HSE06 on r2SCAN geometries run on amorphous InZnO_x (In/Zn = 2/1), H atom (neighbours Zn at 1.78 Å (which has 3 O), In at 2.06 Å (6 O); nearest O at 2.56 and 2.60 Å) at an O vacancy with one H 2.7 Å away (charge -1; as H on metal; the missing O was bonded to 3 In and 1 Zn; the metals nearest to the vacant site are In at 1.5 Å, In at 2.1 Å, Zn at 2.2 Å, In at 2.4 Å and In at 3.7 Å) (remark: such values missed their lab check, which had only other elements; a learned potential made the glass; it may ionize in a larger cell; metals trap two of the electrons, and in HSE06 such forms are almost never as stable as charge +1) finished: ²H quadrupole coupling C_Q (eQV_zz/h) = 0.028 MHz, EFG asymmetry parameter η = 0.53